crystal  symmetry  case  observed  method  remark  result
TiSnS3Se  Pm, #6  -  -  r2SCAN+D3(BJ)  -  N(E) within ~0.2 eV of EF 0.162 states/eV per atom
ScPtZn  P-62m  -  -  r²SCAN  -  mean atomic volume 17.3 Å3/atom
Sr2ZrPdO6  Fm-3m, #225  -  -  mBEEF  -  mean atomic volume 13.1 Å3/atom
CuIn3Sb2Te2  P-4m2  -2% uniaxial strain along [100]  -  PET-OMAD-S (machine-learned potential)  -  strain energy per atom 2.072 meV atom⁻¹; uniaxial stress (tension positive) -1.028 GPa
PdNiTe4  P2/m  +6.75% shear strain between [001] and [010]  -  r2SCAN+D3(BJ)  -  average nearest-neighbor distance 2.602 Å; shortest Pd nearest-neighbour distance 2.664 Å; longest Pd–X distance (X = first-shell neighbor) 2.718 Å
Ta5NbC4  P4/m  at 6 GPa  -  r²SCAN  -  lowest ω_opt(Γ) (< 0 if imaginary) 83.95 1/cm
InBPAs  P3m1, #156  -  -  r²SCAN  -  bulk modulus K 84 GPa
Cd2HgZnTe4  R3m  -  -  Stillinger-Weber (force field)  -  elastic tensor component C44 15.73 GPa; Poisson's ratio (Voigt–Reuss–Hill average) 0.321; longitudinal wave velocity of the polycrystalline aggregate 3.311 km/s; speed of sound (shear waves, polycrystal) 1.699 km/s; θD from the mean sound velocity 177.8 K
Ca2Pd3Si  R-3m, #166  -  -  MACE-MPA-0 (machine-learned potential)  -  formation enthalpy -0.80 eV/atom
CaVMnP2  I-4m2, #119  -  -  r²SCAN  doubtful: it relaxed to a cell whose proportions differ from the given one's by over 8%  mean atomic volume 17.7 Å3/atom
hR24-tungsten triboride  -  -  -  vdW-DF  -  mean atomic volume 9.5 Å3/atom
AuGaS2  P42/m, #84  -  -  MACE-MPA-0 (machine-learned potential)  -  lowest ω_opt(Γ) (< 0 if imaginary) 50.43 1/cm
NaMnSe2  I-4m2  -  -  SCAN  -  N(E) within ~0.2 eV of EF 0.355 states/eV per atom; average band velocity magnitude at EF 4.033 10⁵ m/s; DOS spin polarization near EF 99.98 %; largest atomic spin magnetic moment 4.049 μ_B
SrGe4O9  C2, #5  -  -  DFT-LDA  doubtful: it includes the strain energy of another functional's geometry  formation enthalpy -2.20 eV/atom
wurtzite indium phosphide  -  under +1.5% shear between [11-20] and [0001]  -  Vashishta (force field)  -  strain energy per atom 0.542 meV atom⁻¹; shear component of the stress tensor 0.434 GPa
Pb6SiO8  F-43m, #216  -  -  r²SCAN  -  effective mass of electrons 0.46 m_e
magnesium germanium arsenide  I-42d, #122  -  -  r2SCAN-L  -  mean atomic volume 24.7 Å3/atom
Hf2SiGeO8  I-4m2, #119  -  -  r2SCAN+D3(BJ)-ATM  -  formation enthalpy -3.15 eV/atom
CsAuS  Cmcm, #63  -  -  r2SCAN0  -  calculated minimum vertical band gap 3.888 eV
Na2SnGeBr6  R3, #146  -  -  GGA-PBEsol  -  unit-cell parameter a 7.358 Å; c 19.64 Å; density 3.877 g/cm3; average nearest-neighbor distance 2.822 Å
Ir2CuGa  Fm-3m, #225  -  -  r²SCAN  -  formation enthalpy -0.16 eV/atom
BaLaZn2Si2  P-3m1, #164  -  -  rMS-RPBEl  -  mean atomic volume 24.8 Å3/atom
strontium orthovanadate  R-3m, #166  (10-10) biaxial strain, ε = -1.5%  unstrained Sr3V2O8 (rhombohedral, R-3m): optical gap = 3.85 eV (fundamental absorption boundary, optical absorption)  r2SCAN-L  -  calculated band gap 3.77 eV
BaSrBi2O2S3  Cm, #8  -  -  HSE  -  mean first-shell distance ⟨R⟩ for the S site 3.072 Å